Calculated properties

Task: estimate the r2SCAN ΔSCF on r2SCAN+rVV10 geometries result for a surface Zr atom (bonded to 6 O, and to F of the adsorbate; 1.7 Å below the adsorbate-free surface's top heavy atom) beside reacted HF (split into F (on Zr) and H (on O)) on monoclinic ZrO2(-111) hydroxylated to 4.5 bridged OH groups/nm² (adsorbed at a surface density of 0.75 × 10¹⁴ per cm²) (remark: its lab check passed, but had no case like this; other products may be lower; less sure for a transition metal in a compound).
Answer: ΔEB(Zr 3d5/2) relative to the substrate line 0.16 eV, initial-state part of BE(Zr 3d5/2) − BE(substrate Zr 3d5/2) -0.03 eV and screening component of the substrate-referenced zirconium 3d5/2 binding-energy shift 0.19 eV